DFT results

Crystal  Case  Theory  Remark  Result
hydroxylated rutile SnO2(110) slab, 4.7 terminal OH and 4.7 μ-OH per nm²  surface O atom (bonded to Sn, and to Si of the adsorbate; accepting an H bond from O; level with the adsorbate-free surface's top heavy atom) beside the adsorbed product of the step O-H* + SiH3(NiPr2) → O-SiH3* + HNiPr2, 0.78 nm⁻² coverage  r2SCAN ΔSCF on r2SCAN+rVV10 geometries  its lab check passed, but had no case like this; the product may have lower forms  core-level O 1s binding energy (from the vacuum level of the adsorbate-free surface, calibrated to one measured line) 536.10 eV; core-level O 1s binding-energy shift (relative to the substrate's own line) 0.09 eV; initial-state part of the O 1s shift (relative to the substrate's own line) -0.70 eV; final-state (screening) part of the O 1s shift (relative to the substrate's own line) 0.79 eV
β-phase Ga2O3 (010) facet with a hydroxyl layer of 5.8 terminally bound and 5.8 bridge-bonded OH per nm²  surface O atom (bonded to Ga, and to Hf of the adsorbate; 0.1 Å below the adsorbate-free surface's top heavy atom) beside reacted HfCp(NMe2)3 (turned into C11H25HfN3 (with H2 from the slab, on O)), 0.73 nm⁻² coverage  PBEsol ΔSCF on r2SCAN+rVV10 geometries  its lab check passed, but had no case like this; other products may be lower  core-level O 1s binding energy (from the vacuum level of the adsorbate-free surface, calibrated to one measured line) 535.16 eV; core-level O 1s binding-energy shift (relative to the substrate's own line) -0.61 eV
Ru(0001)–amorphous SiO2–Ru(0001) junction with O added at an areal density of 1.1 nm⁻²  O atom (bonded to 1 Si at 1.58 Å and 1 La at 2.25 Å with an angle of 110°; bonded to the added La; 3.5 Å into the amorphous SiO2 from the electrode's outer plane) at La on Si's site (2.8 Å into the amorphous SiO2 from the electrode's outer plane) in a stack  LAK ΔSCF on r2SCAN geometries  atoms' shifts narrowly missed their lab check; one small model of the interface; the oxide's binding energies are probably too high  core-level O 1s binding energy (from the Fermi level, calibrated to one measured line) 530.21 eV
bare (-111) surface of monoclinic HfO2  surface O atom (bonded to 2 Hf, and to C of the adsorbate; 0.1 Å above the adsorbate-free surface's top heavy atom) beside intact adsorbed CoCp(CO)2, 0.76 nm⁻² coverage  HSE06 ΔSCF on r2SCAN+rVV10 geometries  its lab check passed, but had no case like this  core-level O 1s binding energy (from the vacuum level of the adsorbate-free surface, calibrated to one measured line) 536.63 eV; core-level O 1s binding-energy shift (relative to the substrate's own line) 1.15 eV
orthorhombic Hf0.5Zr0.5O2 capacitor with TiN(111) electrodes and an excess of 5.6 oxygen atoms per nm²  O atom (bonded to 1 Al at 1.78 Å, 1 Hf at 2.10 Å and 1 Zr at 2.22 Å; bonded to the added Al; 3.7 Å into the orthorhombic Hf0.5Zr0.5O2 from the electrode's outer plane that the polarization points away from) at Al on Zr's site (3.1 Å into the orthorhombic Hf0.5Zr0.5O2 from the electrode's outer plane that the polarization points away from) in a stack  PBEsol ΔSCF on r2SCAN geometries  atoms' shifts narrowly missed their lab check; one small model of the interface; the oxide has a head-to-head domain wall; the oxide's binding energies are probably too high  core-level O 1s binding energy (from the Fermi level, calibrated to one measured line) 531.40 eV
AlN(0001) with 75% F coverage relative to the top-layer Al sites  O atom (bonded to H and C, and to Al of the surface; donating an H bond to F) of intact adsorbed acetic acid, 1.00 nm⁻² coverage  HSE06 ΔSCF on r2SCAN+rVV10 geometries  its lab check passed, but had no case like this; the slab has an unscreened polarization field; the slab's own field lowers the top's lines by roughly 0.55 eV against the substrate's; a bond of the surface opens  core-level O 1s binding energy (from the vacuum level of the adsorbate-free surface, calibrated to one measured line) 541.40 eV
Ge(100)-(2×1), with one OH and one H on each dimer, and every OH on the same side of the row  surface O atom (bonded to 2 H and Ge; donating an H bond to Cl, donating an H bond to O; 0.1 Å below the adsorbate-free surface's top heavy atom) beside reacted Cl2 (split into Cl (on Ge) and Cl (with no bond to the surface)), coverage 0.78 per nm²  HSE06 ΔSCF on r2SCAN+rVV10 geometries  other products may be lower  core-level O 1s binding energy (from the vacuum level of the adsorbate-free surface, calibrated to one measured line) 538.24 eV
α-cristobalite SiO2(101) surface with 4.9 single silanol groups per nm²  surface O atom (bonded to Si, and to Zn of the adsorbate; 0.4 Å below the adsorbate-free surface's top heavy atom) beside the adsorbed product of the step O-ZnCl* + H → O-Zn* + HCl (earlier: ZnCl2 binds at O-H and loses Cl as HCl), 0.61 nm⁻² coverage  r2SCAN ΔSCF on r2SCAN+rVV10 geometries  its lab check passed, but had no case like this; the product may have lower forms  core-level O 1s binding energy (from the vacuum level of the adsorbate-free surface, calibrated to one measured line) 536.35 eV; core-level O 1s binding-energy shift (relative to the substrate's own line) -1.62 eV; initial-state part of the O 1s shift (relative to the substrate's own line) -1.01 eV; final-state (screening) part of the O 1s shift (relative to the substrate's own line) -0.61 eV